Calculated properties

| formula | case | functional | remark | result |
|---|---|---|---|---|
| a-HfO$_{2}$ slab with 6.7 surface OH per nm² | reaction O-H* + HfCp(NMe2)3 → O-Hf(C5H5)(NMe2)2* + HNMe2 (HfCp(NMe2)3 = (cyclopentadienyl)tris(dimethylamido)hafnium) at a full inhibitor layer of 1-hexyne (bound by BuCCH + OH* → C6H9* + H2O; 5.0 per nm²), 1.19 nm² cell, gas at 10 Pa | transition-state theory on optB88-vdW//r2SCAN+rVV10 | not checked against measurements; from a constrained structure, not a true saddle; one patch of a glass that a learned potential made; with estimated vibrations | Arrhenius activation energy of the reaction from the adsorbed state (250 °C) 8.06 eV; log10 of the rate constant of the reaction from the adsorbed state in s⁻¹ (250 °C) -69.6; log10 of the reaction probability per collision (250 °C) -78.8 |
| clean TiN(100) | reaction [C6H6N]* + InCp → C5H5* + [C6H6N]In (InCp = (cyclopentadienyl)indium) at a full inhibitor layer of aniline (bound by aniline → C6H6N* + ½ H2; 4.5 per nm²), 1.78 nm² cell, gas at 10 Pa | transition-state theory on rev-vdW-DF2//r2SCAN+rVV10 | not checked against measurements; from a constrained structure, not a true saddle; its electronic state is in doubt; with estimated vibrations | Arrhenius activation energy of the reaction from the adsorbed state (250 °C) 4.19 eV; log10 of the rate constant of the reaction from the adsorbed state in s⁻¹ (250 °C) -27.8 |
| methylated a-SiO$_{2}$ slab modeling SiOCH, bearing 2.8 Si-CH$_{3}$ groups and 1.4 OH groups per nm² | reaction Ru(tmm)(CO)3 → Ru(tmm)(CO)2* + CO (Ru(tmm)(CO)3 = tricarbonyl(trimethylenemethane)ruthenium) at a full inhibitor layer of (tert-butyl)(dimethylamino)dimethylsilane (bound by SiMe2(tBu)(NMe2) + H* → SiC6H15* + C2H7N; 0.7 per nm²), 1.45 nm² cell, gas at 10 Pa | transition-state theory on HSE06-D3(BJ)//r2SCAN+rVV10 | not checked against measurements; a spectator ligand has slipped on or left its metal; from a constrained structure, not a true saddle; one patch of a glass that a learned potential made; the constraint may raise the top; the slab may have a lower form; the true top may be higher; with estimated vibrations | Arrhenius activation energy of the reaction from the adsorbed state (250 °C) 2.39 eV; log10 of the rate constant of the reaction from the adsorbed state in s⁻¹ (250 °C) -9.9; log10 of the reaction probability per collision (250 °C) -22.4 |